First-principles data

## SrPb5Br12 in C2/m
r2SCAN shifted to the HSE06 gap + spin-orbit coupling results
long-wavelength refractive index: 2.17
ε∞: 4.69
index of refraction n for 589 nm light: 2.30
long-wavelength Δn: 0.103
birefringence at a wavelength of 589 nm: 0.126
Abbe value: 11

## K₃In₃SnBr₈ in R-3m, no. 166
r2SCAN+rVV10 shifted to the HSE06 gap results
long-wavelength refractive index: 1.96
ε∞: 3.84
index of refraction n for 589 nm light: 2.05
long-wavelength Δn: 0.011
birefringence at a wavelength of 589 nm: 0.012
Abbe value: 14

## CsBi₂Cl₇ in Cmmm, no. 65
r2SCAN shifted to the HSE06 gap + spin-orbit coupling results
long-wavelength refractive index: 2.20
ε∞: 4.83
index of refraction n for 589 nm light: 2.66
long-wavelength Δn: 0.161
birefringence at a wavelength of 589 nm: 0.722
direct-transition absorption onset at α = 1 × 10⁴ cm⁻¹: 2.11 eV

## C8H32Mg2N2O24 in P-1
r2SCAN+rVV10 shifted to the HSE06 gap results
long-wavelength refractive index: 1.56
ε∞: 2.43
index of refraction n for 589 nm light: 1.58
long-wavelength Δn: 0.108
birefringence at a wavelength of 589 nm: 0.121
Abbe value: 35